Computed values

the reactant complex of the gas-phase protolysis WO2Cl2 + (CH3)2NNH2 → WO2(CH3N(CH3)NH)Cl + HCl, singlet by ωB97X-D3(BJ) => entropy change from the isolated reactants at 298 K and 1 bar -188.9 J/(mol K), q$_{Hirshfeld}$ (first reactant fragment) -0.29 e
intermediate of the gas-phase ligand exchange Cu(dmap)2 + SiH2Cl2 → CuH(dmap) + SiHCl2OCH(CH2N(CH3)2)(CH3), doublet, with both the old and the new bonds; dmap: 1-dimethylamino-2-propoxide by ωB97X-D3(BJ) => entropy change from the isolated reactants at 298 K and 1 bar -197.9 J/(mol K), Cu–Si bond length (additional bond between the reactants) 2.58 Å, order of the additional copper-silicon bond between the two reacting species from Mayer analysis 0.32, Cu–Cl bond length (additional bond between the reactants) 2.37 Å, order of the additional copper-chlorine bond between the two reacting species from Mayer analysis 0.50, q$_{Hirshfeld}$ (first reactant fragment) 0.43 e
the product complex of the gas-phase ligand exchange Ir(hfac)(CO)2 + SiH3N(CH3)2 → Ir(N(CH3)2)(CO)2 + SiH3OC(CF3)(CHC(CF3)(O)), singlet; hfac: hexafluoroacetylacetonate by ωB97X-D3(BJ) => entropy change from the isolated reactants at 298 K and 1 bar -208.6 J/(mol K), Ir–Si bond length (additional bond between the reactants) 2.73 Å, order of the additional iridium-silicon bond between the two reacting species from Mayer analysis 0.22, Ir–H bond length (additional bond between the reactants) 1.71 Å, order of the additional iridium-hydrogen bond between the two reacting species from Mayer analysis 0.48, q$_{Hirshfeld}$ (first reactant fragment) -0.04 e
intermediate along the protonolysis pathway Mo(CH$_{2}$CHCH$_{2}$)$_{4}$(g) + HCl(g) → Mo(CH$_{2}$CHCH$_{2}$)$_{3}$Cl(g) + CH$_{3}$CHCH$_{2}$(g), singlet, whose only reacting bonds are the old Mo-C and the new H-C by ωB97X-D3(BJ) => entropy change from the isolated reactants at 298 K and 1 bar -121.8 J/(mol K), Mo–H bond length (additional bond between the reactants) 2.14 Å, order of the additional molybdenum-hydrogen bond between the two reacting species from Mayer analysis 0.17, H–Cl bond length (additional bond between the reactants) 2.28 Å, order of the additional hydrogen-chlorine bond between the two reacting species from Mayer analysis 0.13, q$_{Hirshfeld}$ (first reactant fragment) 0.58 e